{"compound": "Ag₂GeTeO₆", "space_group": "#146", "method": "r2SCAN+D3(BJ)-ATM", "volume [Å³ per atom]": 13}
{"compound": "InGa₃Ge₄O₁₄", "space_group": "#166", "method": "MACE-MPA-0 (machine-learned potential)", "formation energy [eV per atom]": -1.7}
{"compound": "AgTlGeBr₆", "space_group": "#149", "method": "GGA-PBEsol", "lowest optical phonon at the zone centre (negative if imaginary) [cm⁻¹]": 12.07}
{"compound": "Cd₂HgZn₂S₅", "space_group": "#160", "method": "r²SCAN", "electron effective mass [electron masses]": 0.14}
{"compound": "Ge2ClF5", "space_group": "I4mm", "method": "GGA-PBEsol", "hole mass (harmonic mean over directions) [m_e]": 1.149}
{"compound": "InF", "space_group": "#129", "method": "LDA", "theoretical band gap [eV]": 1.1}
{"compound": "CrCu₃", "space_group": "#221", "method": "HSE06", "theoretical band gap [eV]": 0.0}
{"compound": "HfSnS₄", "space_group": "#156", "method": "rVV10", "volume [Å³ per atom]": 23}